First-principles data

| crystal | system | method | remark | result |
|---|---|---|---|---|
| amorphous SiO2 with 4.1 OH per nm² | tricarbonyl(trimethylenemethane)ruthenium adsorbed on a full inhibitor layer of butylphosphonic acid (bound by BuPO3H2 + OH* → PC4H10O3* + H2O; 3.4 per nm²), 1.45 nm² cell, gas at 10 Pa | transition-state theory on optB88-vdW//r2SCAN+rVV10 | not checked against measurements; one patch of a glass that a learned potential made; the slab has a lower form; with estimated vibrations | log10 of the equilibrium fractional coverage by the intact molecule, ignoring reactions (250 °C) -6.2 |
| amorphous Si$_{3}$N$_{4}$ with 4.3×10¹⁴ cm⁻² NH$_{2}$ and 4.3×10¹⁴ cm⁻² NH | MoCl5 adsorbed on a full inhibitor layer of dichlorodimethylsilane (bound by SiMe2Cl2 + H* → SiC2H6Cl* + HCl; 2.6 per nm²), A = 1.16 nm², P = 10 Pa | transition-state theory on optB88-vdW//r2SCAN+rVV10 | not checked against measurements; its electronic state is in doubt; one patch of a glass that a learned potential made; the slab has a lower form; with estimated vibrations | log10 of the equilibrium fractional coverage by the intact molecule, ignoring reactions (400 °C) -7.7 |
| amorphous HfO2 with 6.7 OH per nm² | benzenethiol adsorbed, 1.19 nm² cell, gas at 10 Pa | transition-state theory on HSE06-D3(BJ)//r2SCAN+rVV10 | not checked against measurements; one patch of a glass that a learned potential made | log10 of the equilibrium fractional coverage by the intact molecule, ignoring reactions (250 °C) -2.2 |
| non-crystalline Al$_{2}$O$_{3}$ with 7.2 surface OH groups per square nanometer | H2 adsorbed on a full inhibitor layer of acetic acid (bound by AcOH + OH* → C2H3O2* + H2O; 5.4 per nm²), A = 1.11 nm², P = 10 Pa | transition-state theory on ωB97M-V//r2SCAN+rVV10 | r2SCAN+rVV10 missed its lab check on layers' densities and losses; one patch of a glass that a learned potential made; the reference surface relaxed to a lower form; the slab has a lower form | log10 of the equilibrium fractional coverage by the intact molecule, ignoring reactions (250 °C) -7.6 |
| clean (110) facet of Mo | pyrrole adsorbed, A = 1.12 nm², P = 10 Pa | transition-state theory on optB88-vdW//r2SCAN+rVV10 | not checked against measurements | log10 of the equilibrium fractional coverage by the intact molecule, ignoring reactions (250 °C) 0.0 |
| clean (110) facet of W | tetrakis(dimethylamido)hafnium adsorbed on a full inhibitor layer of isopropanol (bound by iPrOH → C3H7O* + ½ H2; 4.0 per nm²), A = 1.48 nm², P = 10 Pa | transition-state theory on optB88-vdW//r2SCAN+rVV10 | not checked against measurements; with estimated vibrations | log10 of the equilibrium fractional coverage by the intact molecule, ignoring reactions (250 °C) -7.5 |
| clean (0001) facet of Co | tricarbonyl(trimethylenemethane)ruthenium adsorbed on a full inhibitor layer of acetylacetone (enol) (bound by Hacac → C5H7O2* + ½ H2; 2.7 per nm²), A = 1.47 nm², P = 10 Pa | transition-state theory on rev-vdW-DF2//r2SCAN+rVV10 | not checked against measurements; with estimated vibrations | log10 of the equilibrium fractional coverage by the intact molecule, ignoring reactions (250 °C) -10.2 |
| bare TiN(100) | benzoic acid adsorbed, 1.16 nm² cell, gas at 10 Pa | transition-state theory on optB88-vdW//r2SCAN+rVV10 | not checked against measurements | log10 of the equilibrium fractional coverage by the intact molecule, ignoring reactions (250 °C) 0.0 |
| clean (111) facet of Cu | RuO4 adsorbed on a full inhibitor layer of hexafluoroacetylacetone (enol) (bound by Hhfac → C5HO2F6* + ½ H2; 2.7 per nm²), A = 1.48 nm², P = 10 Pa | transition-state theory on r2SCAN+rVV10 | not checked against measurements; the inhibitors move aside, over an unknown barrier; with estimated vibrations | log10 of the equilibrium fractional coverage by the intact molecule, ignoring reactions (250 °C) 0.0 |
| bare Ru(0001) | tricarbonyl(2,3-dimethylbutadiene)ruthenium adsorbed on a full inhibitor layer of butylphosphonic acid (bound by BuPO3H2 → PC4H10O3* + ½ H2; 5.7 per nm²), less one molecule per cell,, 1.57 nm² cell, gas at 10 Pa | transition-state theory on optB88-vdW//r2SCAN+rVV10 | not checked against measurements; the reference layer relaxed to a lower form; with estimated vibrations | log10 of the equilibrium fractional coverage by the intact molecule, ignoring reactions (250 °C) -9.4 |
| hydroxylated m-ZrO$_{2}$($\bar{1}$11), bridging OH coverage 4.5 nm⁻² | bis(ethylcyclopentadienyl)ruthenium adsorbed on a full inhibitor layer of bis(dimethylamino)dimethylsilane (bound by SiMe2(NMe2)2 + H* → SiC4H12N* + C2H7N; 2.3 per nm²), less one molecule per cell,, A = 1.33 nm², P = 10 Pa | transition-state theory on HSE06-D3(BJ)//r2SCAN+rVV10 | not checked against measurements; with estimated vibrations | log10 of the equilibrium fractional coverage by the intact molecule, ignoring reactions (250 °C) -2.2 |
| Si(100)-(2×1):H with one H per dimer atom | GeCl4 adsorbed, A = 1.18 nm², P = 10 Pa | transition-state theory on rev-vdW-DF2//r2SCAN+rVV10 | not checked against measurements | log10 of the equilibrium fractional coverage by the intact molecule, ignoring reactions (250 °C) -9.6 |
| bare TiSi$_{2}$(001) in the C54 phase | RuO4 adsorbed, A = 1.57 nm², P = 10 Pa | transition-state theory on optB88-vdW//r2SCAN+rVV10 | not checked against measurements; includes a rearrangement of the surface; the adsorbed molecule has a nearly broken bond; the slab has a lower form | log10 of the equilibrium fractional coverage by the intact molecule, ignoring reactions (250 °C) 0.0 |
| Cu2O(100) with 5.6 bridging OH per nm² (a model of copper's native oxide) | bis(ethylcyclopentadienyl)ruthenium adsorbed on a full inhibitor layer of butylphosphonic acid (bound by BuPO3H2 + OH* → PC4H10O3* + H2O; 5.6 per nm²), less one molecule per cell,, 1.43 nm² cell, gas at 10 Pa | transition-state theory on optB88-vdW//r2SCAN+rVV10 | not checked against measurements; the reference layer relaxed to a lower form; with estimated vibrations | log10 of the equilibrium fractional coverage by the intact molecule, ignoring reactions (250 °C) -5.7 |
| Si$_{0.5}$Ge$_{0.5}$(100)(2×1) at 1 ML Cl coverage (one Cl on each dimer atom) | GeH4 adsorbed, A = 1.22 nm², P = 10 Pa | transition-state theory on rev-vdW-DF2//r2SCAN+rVV10 | not checked against measurements; one random arrangement of the alloy | log10 of the equilibrium fractional coverage by the intact molecule, ignoring reactions (250 °C) -8.7 |
| non-crystalline TiO$_{2}$ with 4.1 surface OH groups per square nanometer | tetrakis(dimethylamido)hafnium adsorbed on a full inhibitor layer of trimethoxy(propyl)silane (bound by Si(nPr)(OMe)3 + H* → SiC5H13O2* + CH4O; 2.0 per nm²), less one molecule per cell,, A = 1.46 nm², P = 10 Pa | transition-state theory on optB88-vdW//r2SCAN+rVV10 | not checked against measurements; one patch of a glass that a learned potential made; with estimated vibrations | log10 of the equilibrium fractional coverage by the intact molecule, ignoring reactions (250 °C) -3.9 |